{"compound": "CuAlTeS", "space_group": "Cc, monoclinic", "method": "DFT (r2SCAN)", "formation energy from the elements [eV atom⁻¹]": -0.65}
{"compound": "Y3B2 (yttrium boride)", "space_group": "Pmma, orthorhombic", "method": "DFT (r2SCAN)", "formation energy from the elements [eV atom⁻¹]": -0.36}
{"compound": "germanium(II) selenide", "space_group": "Pmn2_1, orthorhombic", "method": "optB86b-vdW", "formation energy from the elements [eV atom⁻¹]": -0.25, "measured": "GeSe (Pnma): formation enthalpy -50.3 kJ/mol (298.15 K, fluorine combustion calorimetry)"}
{"compound": "MgAuO2(NO3)", "space_group": "P-1, triclinic", "system": "no spin", "method": "r2SCAN+rVV10", "formation energy from the elements [eV atom⁻¹]": -0.93}
{"compound": "Mo9Ge (molybdenum germanide)", "space_group": "P-1, triclinic", "method": "DFT (r2SCAN)", "formation energy from the elements [eV atom⁻¹]": -0.01}
{"compound": "CuBiSb2 (copper bismuth antimonide)", "space_group": "P3, trigonal", "method": "r2SCAN+rVV10", "formation energy from the elements [eV atom⁻¹]": 0.01}
{"compound": "Ca3Co3Fe2O12", "space_group": "Pm", "method": "r2SCAN+U", "formation energy from the elements [eV atom⁻¹]": -1.79}
{"compound": "Cu3Nb2N3S", "space_group": "P1, triclinic", "method": "r2SCAN+rVV10", "formation energy from the elements [eV atom⁻¹]": -0.65}